LAK predicts that AlB2N3 in Fmm2 has an effective mass of electrons of 0.65 m_e.

vdW-DF-cx gives ordered Cd0.5Zn0.5P2 in F222 an effective mass of electrons of 0.29 m_e.